r2SCAN meta-GGA predicts that Pb3P4O13 in P-1, No. 2 has an effective mass of holes at an angle of 15° to [011] of 2.6 m_0, an effective mass of holes at an angle of 24° to [110] of 4.6 m_0 and a valence-band hole effective mass at an angle of 23° to the reciprocal axis a* of 12 m_0.
r2SCAN meta-GGA predicts that LaAg2O4 in C2/c, No. 15 has a hole effective mass at 22° from the normal to the ab plane of 9.4 m_0, a hole effective mass along [010] of 11 m_0 and an effective mass of holes at an angle of 3° to [10−1] of 24 m_0.
r²SCAN+rVV10 gives Ba2Ca2P2Se in I4/mmm a hole effective mass in the ab plane of 1.9 m_0 and a hole mass parallel to the c-axis of 0.31 m_0.
r2SCAN meta-GGA predicts that BaAg2O4 in I4_1/a, No. 88 has a hole effective mass in the ab plane of 6.3 m_0 and a hole mass parallel to the c-axis of 4.9 m_0.
r2SCAN meta-GGA predicts that CaZnO2 in P3_121, No. 152 has a hole effective mass in the ab plane of 6.1 m_0 and a hole mass parallel to the c-axis of 6.0 m_0.
r2SCAN meta-GGA predicts that K2LiGaAs2 in Cmce, No. 64 has a hole mass parallel to the c-axis of 0.45 m_0, a m_h* (∥ a) of 0.59 m_0 and a hole effective mass along [010] of 23 m_0.
r2SCAN meta-GGA gives SrGa2P2 in P2_1/c, No. 14 an effective mass of holes at an angle of 12° to [10−1] of 0.77 m_0, a hole effective mass along [010] of 0.87 m_0 and an effective mass of holes at an angle of 11° to [101] of 0.98 m_0.
r2SCAN meta-GGA predicts that neodymium oxybromide (NdOBr) in P4/nmm, No. 129 has a hole effective mass in the ab plane of 2.1 m_0 and a hole mass parallel to the c-axis of 1.7 m_0.